Calculated properties

According to PET-OMat-S (machine-learned potential), Co2Ir2Rh (P4/n) (superlattice with a 2 + 2 repeat) has a bulk elastic modulus of 207 GPa.